Calculated properties

When the etch step (*O)SiF3 + HF(g) → *OH + SiF4(g) (HF breaking the last Si-O back bond; once the site has reacted with 2 HF) on amorphous SiO2 with 4.1 F per nm² (at the Si that starts bonded to F at 1.56, F at 1.57, F at 1.57 and O at 1.60 Å, whose 1.60 Å bond breaks, 1.45 nm² cell) is calculated with RPBE//r²SCAN+rVV10 (remark: r2SCAN+rVV10 missed its lab check on barriers; one patch of a glass that a learned potential made; one site of one small amorphous model; the surface is metastable, as it has a lower form), the activation energy Ea with respect to the adsorbed reactant state is 1.52 eV, the ΔETS vs. isolated reactants is 1.32 eV and the ΔE‡_rev (adsorbed products → TS) is 1.38 eV.

We ran RPBE//r²SCAN+rVV10 on the reaction H2O → OH* + H* (dissociative adsorption) on bare monoclinic-phase HfO2(-111) (A_cell = 1.31 nm²) (remark: r2SCAN+rVV10 missed its lab check on barriers; a lower path may exist) and found that its reaction barrier with respect to the adsorbed initial state is 0.26 eV, its ΔETS (vs. separated reactants) is -0.42 eV and its activation barrier for the reverse reaction is 0.34 eV.

We ran HSE06-D3(BJ)//r²SCAN+rVV10 on the reaction P(SiH3)3(g) + Cl* → P(SiH3)2* + SiH3Cl(g) (exchange with a surface group; the two bonds swap partners) at a surface Ge atom on Ge(001)-(2×1):Cl (in-plane supercell area 2.56 nm²) (remark: not checked against measurements) and found that its energy barrier measured from the adsorbed state is 0.49 eV, its energy of the transition state above the separated reactants is -0.03 eV and its ΔE‡_rev (adsorbed products) is 0.65 eV.